First-principles data

Calculations on K2BiAsSnS6 (space group P3) with MACE-MPA-0 (machine-learned potential) yield a polycrystalline shear modulus in the Voigt-Reuss-Hill approximation of 9.97 GPa, an E_VRH of 26.45 GPa, a maximum zone-centre phonon frequency ω_max of the modelled cell of 317.7 cm-1, an E_mix (ref. K2As2SnS6 and K2Bi2SnS6, both P-3) of 26.41 meV/atom, a Poisson's ratio (Hill) of 0.327 and a polycrystalline P-wave velocity of 3.254 km/s. With PBEsol, we obtain for the ordered TaW0.5Mo0.5(010) surface (space group Immm) (9.2 Å thick film) a surface energy of 2.87 J m-2. With PET-OMat-S (machine-learned potential), we obtain for Cd_Ga in AlGaIn2O6 (space group R3) (1-in-4 replacement) a substitution energy E_sub of 3.22 eV. Calculations on a (11-20)-oriented film of ZnSiPAs (thickness: approx. 8 Å, indexing: ordered cell) with optB86b-vdW yield a VBM depth below vacuum of 5.10 eV. Calculations on the (100) surface of ZrTiO4 (space group I-4m2) (5.9 Å film) with PBE yield a conduction band minimum below the vacuum level of 4.01 eV. Calculations on Nb_Ge in HfZn2GeO6 (space group R3) (1-in-4 replacement) with PBEsol (remark: doubtful) yield a largest local spin magnetic moment μ_spin of 0.616 μ_B. With HSE06, we obtain for Sn substituting for Ga in In3GaSe4 (space group P3m1) (1 in 4) (remark: doubtful) a net spin magnetic moment per cell of 0.000 μ_B and a largest local spin magnetic moment μ_spin of 0.000 μ_B. With PBE, we obtain for HgCd2S2Se (space group P3m1) an atomic volume of 27.5 Å³ per atom. With PBE, we obtain for the (010) surface of NiCuAl (space group Cm) (6.8 Å film) a surface energy of 1.72 J m-2. Calculations on LaLuTa2O8 (space group P2) with PBEsol yield a formation energy from the elements of -3.31 eV atom⁻¹. With GFN1-xTB (tight binding), we obtain for neutral Va_Si (site 4 of 7) in ordered Ge0.3Si0.7 (space group R3m) (simulation box of 40 atoms) a computed energy gap between occupied and unoccupied states of 0.000 eV. With r2SCAN+D3(BJ), we obtain for BiSbSeTe2 (space group P2/m) a hole effective mass mh* harmonically averaged over directions of 0.135 m_e.